First-principles data

| Formula | Symmetry | Functional | Result |
|---|---|---|---|
| Pd3Cu3Zn2 | Pmmm, no. 47 | r2SCAN | formation energy -0.32 eV/atom |
| Pd2PtAu8 | C2/m, no. 12 | r2SCAN | resistivity times mean free path along worst axis 15.2 ×10⁻¹⁶ Ω m² |
| NiPt4Ag | P4/mmm | r2SCAN | sizes of spin moments (with spin-orbit coupling, Ni) 1.04 μB; net spin moment (with spin-orbit coupling) 1.79 μB per formula unit |
| Sc6PtBi2 | P-62m, no. 189 | r2SCAN | states at the Fermi level 0.67 per eV per atom |
| Zr2NiRhCu2In2 | P-4m2, no. 115 | r2SCAN | field gradient's asymmetry (Rh) 0.00; field gradient Vzz (In) -0.89 ×10²¹ V/m²; field gradient's asymmetry (In) 0.01; quadrupole coupling size (In) 16.7 MHz; highest NQR line (In) 2.78 MHz |
| Rb2PdTe3O12 | R-3m, no. 166 | r2SCAN+SOC | valence spin splitting 0.00 meV; valence spin splitting coefficient α 0.00 eV Å; conduction spin splitting 0.00 meV; conduction spin splitting coefficient α 0.00 eV Å |
| Hf2AgAu | P4mm, no. 99 | r2SCAN | mean interband ε2 from 800 to 2500 nm 14 |
| C7H10NO5P | P-1, no. 2 | r2SCAN+rVV10 | electron mass (at 10° from a) 2.2 m_e; electron mass (at 12° from b) 3.3 m_e; electron mass (at 2° from the normal to the ab plane) 9.5 m_e |